Simulation summary

Formula, Space group, System, Functional, Remark, Result
"hydroxylated bixbyite In2O3(111), with 3.4 bridging OH per nm², after adsorbing 1.1 HF per nm²", -, 1.78 nm² cell, r2SCAN+rVV10, "a rebuilt layer, which a real surface needn't reach; from a provisional projection", "ICOHP_avg,before of retained In–O back bonds for surface In that ends up bonded to 1 added F -3.59 eV; avg. ICOHP (In–O back bonds, intact), after modification, surface In bound to 1 added F -3.33 eV"
"O-precovered Ru(0001) (0.25 ML, hcp sites, 2×2)", -, "C atom (bonded to 2 H, O and C) of intact adsorbed BuOH, adsorbed at an areal density of 0.99/nm²", PBEsol ΔSCF on r2SCAN+rVV10 geometries, not checked against measurements, "core-level C 1s binding-energy shift (relative to C bonded to 2 H, O and C in gaseous BuOH, after adding the adsorbate-free surface's work function) -0.71 eV"
ScAl3, Pm-3m, "P bound to the Sc vacancy, P coordinated by 8 Al and 1 Sc", r2SCAN, not checked against measurements, binding energy of interstitial phosphorus to the vacancy excluding ZPE (positive for attraction) 1.34 eV; ZPE-corrected binding energy of interstitial phosphorus to the vacancy (positive for attraction) 1.35 eV
C at the coincidence interface of Rh(111) with TiN(001), -, "one solute atom per 1.00 nm², matched at 16:11 surface cells, rotated by 4.3°, TiN strained by 2.4% and -0.8%", r2SCAN, "this method missed its lab check; an idealized interface, with no sites tried inside the TiN; the host has moments that may be an artifact", "Rice-Wang change in work of separation per solute atom, solute on the TiN fracture surface (negative if embrittling) 1.85 eV; change in ideal work of separation per unit area on solute segregation, solute remaining on the TiN surface 0.30 J/m2"
displacement of H2O from neutral [ZrCl4(H2O)2] by Cl⁻ in water to give the [ZrCl5(H2O)]⁻ anion, -, -, r2SCAN-D4/SMD//B3LYP-D4 with 12 explicit outer waters, the same calculation in ωB97M-V/SMD missed its lab check; the method's mean absolute error on like measurements is 1.9 log units, binding constant expressed as log10 K at 25 °C -1.7
an isolated pair of neutral Ca and Cu atoms, -, "lowest electronic state found, relative to the separate atoms", scalar-relativistic ωB97M-V, not checked against measurements, interaction energy at a separation of 0.5 Å 1082.2 eV; interaction energy at a separation of 0.6 Å 563.9 eV; interaction energy at a separation of 0.7 Å 312.1 eV; interaction energy at a separation of 0.8 Å 185.1 eV; interaction energy at a separation of 0.9 Å 115.4 eV; interaction energy at a separation of 1 Å 73.54 eV
"CoSi2(111) (bare, Si-Co-Si termination)", -, "surface Co atom (bonded to 7 Si, and to Al of the adsorbate; 0.6 Å below the adsorbate-free surface's top heavy atom) beside reacted AlMe2(OiPr) (split into C4H10AlO (on Co and Si) and CH3 (on Si)), adsorbed at an areal density of 0.91/nm²", r2SCAN+rVV10, other products may be lower, minimum bond distance r_min(Co–Si) 2.27 Å; longest Co–Si bond length 2.32 Å; substrate–adsorbate bond distance d(Co–Al) 2.33 Å
a-InGaZnO4 cooled at a rate of 3 × 10¹² K/s, -, "Ga atom (bonded to 4 O; 3.26 Å from the defect) at an O vacancy (charge +2; the missing O was bonded to 2 In, 1 Ga and 1 Zn; nearest metals Zn at 2.0 Å, In at 2.4 Å, Ga at 2.6 Å, In at 2.8 Å and Zn at 3.2 Å)", r2SCAN, "not checked against measurements; a learned potential made the glass; without the cell's charged background, about 0.2 eV higher per unit of positive charge; with the core hole its sign may differ", Ga 1s BE shift (initial state only) vs. mean Ga BE of the defect-free film -0.38 eV; initial-state Ga 1s core-level binding energy shift relative to the same atom in the defect-free structure -0.07 eV